SnAu2Sr2 (P4/mbm)
functional: r2SCAN
bulk modulus: 48 GPa

AlV2C MAX phase (P63/mmc)
functional: r2SCAN
bulk modulus: 186 GPa
experimental value: bulk modulus = 152 GPa (sound velocities)

BaTe3O7 (P21/c)
functional: r2SCAN
bulk modulus: 38 GPa

InSc2 (P63/mmc)
functional: r2SCAN
bulk modulus: 71 GPa

Ga2MnS4 (I-4)
functional: r2SCAN
bulk modulus: 45 GPa

Hf2SbO2 (I4/mmm)
functional: r2SCAN
bulk modulus: 167 GPa

Al6Ca10Ge9 (R-3m)
functional: r2SCAN
bulk modulus: 53 GPa

TlBa2FeO5 (Cmc21)
functional: r²SCAN+U
bulk modulus: 78 GPa

Rb2HfS4 (Pbca)
functional: r²SCAN+rVV10
bulk modulus: 25 GPa

TiAlLiO4 (Imma)
functional: r²SCAN+U+rVV10
bulk modulus: 155 GPa

Pt2LaSi2 (P4/nmm)
functional: r2SCAN
bulk modulus: 152 GPa

Pt6MnZr (P4/mmm)
functional: r2SCAN
bulk modulus: 231 GPa